Calculated properties

The recoil ejection of WF from the surface of F-modified W(110) (4.7 F nm⁻² added to the bare surface) (recoil of 11.75 eV along the outward normal given to the entire WF group with the ligands it shares with neighbours, 10 W–W, 1 W–F and 1 F–W surface bonds, W 1.52 Å beneath the top atom, cell area 0.85 nm², 0 K, one trajectory) was studied in r²SCAN molecular dynamics, where its greatest force pulling the WF back equals 4.29 eV/Å, its rise of the WF at the greatest force equals 0.700 Å, its angle of its flight from the normal (as the WF comes clear) equals 39 degrees, its kinetic energy of its lateral motion (as the WF comes clear) equals 0.26 eV, its kinetic energy of its rotation and vibration (as the WF comes clear) equals 0.28 eV and its kinetic energy of the slab (as the WF comes clear) equals 1.02 eV.